First-principles data

[DFT-r2SCAN] CuCrTiS4 in P2: effective mass of holes at 9° to the c-axis = 0.53 m_0, m* of holes at 9° from the normal to (100) = 0.81 m_0, b-axis hole effective mass = 1.1 m_0
[r2SCAN+rVV10] C6N4S2Cl2 in P21/c: effective mass of holes at 14° to the c-axis = 5.7 m_0, b-axis hole effective mass = 6.1 m_0, m* of holes at 14° from the normal to (100) = 15 m_0